* gaseous AlH(NMe2), name: (dimethylamido)hydridoaluminium: binary-encounter-Bethe (BEB) theory on G0W0 levels//ωB97X-D3(BJ) (remark: not checked against measurements) electron-impact ionization rate constant (Maxwellian EEDF, Te = 2 eV) 7.2e-16 m³/s, electron-impact ionization rate constant (Maxwellian EEDF, Te = 3 eV) 4.3e-15 m³/s, electron-impact ionization rate constant (Maxwellian EEDF, Te = 5 eV) 2.2e-14 m³/s, electron-impact ionization rate constant (Maxwellian EEDF, Te = 10 eV) 1e-13 m³/s
* cubic scandia (space group Ia-3), N dopant on an O site, net spin 2 μB at charge +3 and 1 μB at charge +2: DD-r2SCAN (remark: one charge is never the lowest (negative U); such values missed their lab check) 0 K emission peak width (FWHM) for capture of a CBM electron by the +3 charge state 0.68 eV
* the gas-phase abstraction Ga(C2H5)3 + O → Ga(C2H4)(C2H5)2 + OH: ωB97X-D3(BJ) standard entropy of activation at 298 K (p° = 1 bar) on the triplet surface with respect to infinitely separated reactants -120.9 J/(mol K), ΔZPE‡ relative to separated reactants (triplet path) -12.9 kJ/mol
* 4H-silicon carbide (space group P63mc), Mg dopant on a Si site neighboring a Mg dopant on a Si site, on the hexagonal site of Si and the quasi-cubic site of Si, net spin 3 μB at charge -1 and 2 μB at charge -2, in a metastable form at charge -2: HSE (remark: the spin is unsure; the pair isn't bound at some charges; the carrier changes its orbital on the way; such barriers missed their lab check, and real ones can be far lower) Eb (Marcus), electron capture, q = -1 1.98 eV, Marcus-theory energy barrier to hole capture, initial charge -2 0.39 eV
* diamond cubic Si (space group Fd-3m), Au on Si's site next to Te on Si's site, charge 0, spin 1/2, about Cs symmetry, nucleus: Si with 3 Si at 2.32 Å and 1 Au at 2.35 Å, 2.35 Å from the atom with the most spin: DD-PBE0 on HSE06 geometries (remark: rough, as it's sensitive to the k-mesh; the isotropic part lacks core polarization) ²⁹Si a_iso 16.8 MHz, silicon-29 dipolar hyperfine coupling constant (A∥ − A_iso)/2 0.57 MHz
* monoclinic gallium(III) oxide, Se dopant on an O site, on the O site with 4 Ga neighbours at a mean 2.01 Å, net spin 1 μB at charge +5 and 0 μB at charge +4: r²SCAN (remark: it has rearranged away from the named sites; one charge is never the lowest (negative U); an unsure charge correction; one charge would lose its carrier to a band; such energies were too low in their lab check) Eem^vert (e⁻ capture, initial q = +5) 1.90 eV
* gaseous GeH3(iPr), name: isopropylgermane: G0W0@ωB97X-D3(BJ)//ωB97X-D3(BJ) binding energy of occupied level 1 counted down from the HOMO, degenerate levels counted once 10.3 eV, binding energy of occupied level 2 counted down from the HOMO, degenerate levels counted once 11.9 eV, binding energy of occupied level 3 counted down from the HOMO, degenerate levels counted once 12.5 eV, binding energy of occupied level 4 counted down from the HOMO, degenerate levels counted once 12.5 eV, binding energy of occupied level 5 counted down from the HOMO, degenerate levels counted once 13.9 eV, binding energy of occupied level 6 counted down from the HOMO, degenerate levels counted once 14.4 eV
* tetragonal SrTiO3 (space group I4/mcm), Ni on Ti's site, charge -2, spin 1, about C4h symmetry, nucleus: Ni with 6 O at 2.04 Å, part of the defect and with the most spin: PBEsol on HSE06 geometries (remark: transition-metal guests' couplings missed their lab check; some of the distortion may be the host's own; the orbital term is left out, and may be large) ⁶¹Ni anisotropic hyperfine interaction constant b (A∥ = a + 2b) -0.07 MHz
* reaction Ru(C2H5)Cp(CO)2* → Ru(CH3CH)Cp(CO)2* + H* on Ru(10-15) precovered with 8.9 O per nm², 1.69 nm² cell: rev-vdW-DF2 (remark: this method missed its lab check on clean surfaces' barriers; the layer has a lower arrangement that the search missed; the layer rearranges into a higher form than its reference, and a lower one may exist; the search may have missed a lower arrangement of the layer; it binds differently on the clean surface) coverage-induced shift of the transition-state energy from its clean-surface value, both relative to the gas phase 1.78 eV
* H2* → 2 H* on Al/Sc-terminated Al3Sc(111) at 4.3 N(CH3)2 nm⁻² precoverage, 1.16 nm² cell: rev-vdW-DF2 (remark: this method missed its lab check on clean surfaces' barriers) energy barrier for the surface reaction from the adsorbed initial state 0.53 eV, transition-state energy relative to the separately adsorbed products 0.81 eV, transition-state energy referenced to the vapour-phase reactant 0.21 eV
* amorphous indium-gallium oxide (1:2 In:Ga), Ga atom (bonded to 4 O at 1.81 to 1.91 Å), defect-free, quenched sample 5: HSE06 on r2SCAN geometries (remark: such values missed their lab check; a learned potential made the glass) ⁷¹Ga quadrupolar coupling constant C_Q 24.4 MHz
* Ir(111), with a quarter layer of O in fcc hollows (2×2), C atom (in C7H9; bonded to 3 C) of the adsorbed product of the step Ru(EtCp)2 → Ru(EtCp)* + EtCp*, coverage 0.98 per nm²: PBEsol ΔSCF on r2SCAN+rVV10 geometries (remark: its lab check passed, but had no case like this; the product may have lower forms) C 1s binding energy (referenced to the Fermi level, calibrated to one measured line) 283.68 eV